Within DFT (PBE), a neutral O vacancy (next to 2 Ti) in HfTiO4 (Pmc21) (24-atom cell) is found to have a theoretical largest gap near E_F of 2.730 eV and a theoretical energy of the lowest unoccupied state relative to the highest occupied state of 0.434 eV. In experiments on HfTiO4 (orthorhombic, Pbcn), the optical gap is 3.42 eV (nanostructure, nanocrystalline sputtered film, allowed indirect transition, optical transmission).